Q: What does B3PW91 give for zircon-type HfSiO₄ (+1.5% axial strain in the [001] direction)?
A: The calculated Eg (direct) is 7.861 eV, the E_strain is 2.864 meV/atom and the uniaxial stress (tension positive) is 5.827 GPa.

Task: estimate the HSE06 hybrid DFT result for HgBe₃S₃Se [R3m, No. 160] (+1% axial strain in the [112̄0] direction).
Answer: calculated Eg (direct) 2.250 eV

Q: What does DFT (PBEsol) give for Sr₂MgBN₃ [P4/mmm, No. 123]?
A: The electron band mass is 0.18 mₑ.

Task: estimate the AM05 result for La₃P₂S [Immm, No. 71].
Answer: calculated band gap 0.00 eV

Task: estimate the HSE06 hybrid DFT result for Ti₃Ni₂Zn₃ [P6̄2m, No. 189].
Answer: E_f -0.26 eV/atom

Task: estimate the DFT (PBEsol) result for NbMoN [P4/nmm, No. 129].
Answer: E_f -0.91 eV/atom

Q: What does r2SCAN meta-GGA give for YIn₂GaN₄ [P4̄2m, No. 111]?
A: The electron band mass is 0.17 mₑ.

Task: estimate the GFN1-xTB (tight binding) result for Ga₃BP₄ [Pmm2, No. 25].
Answer: G_Hill 44.11 GPa, modulus of elasticity (Hill average) 112.0 GPa, Poisson's ratio (Voigt–Reuss–Hill average) 0.269, empirical-model Hv 6.661 GPa, polycrystalline longitudinal sound velocity 6.211 km/s and polycrystalline shear wave velocity 3.491 km/s